First-principles data

| Compound | Space group | Functional | Absorption of a small sphere in water (400 to 700 nm) [μm²/μm³] | Absorption of a small sphere in water (700 to 1350 nm) [μm²/μm³] |
|---|---|---|---|---|
| orthorhombic LaRh2Ga | Pmmn | r2SCAN | 13 | 4.3 |
| hexagonal Ti2PtCuGa2 | P-6m2 | r2SCAN | 15 | 4.5 |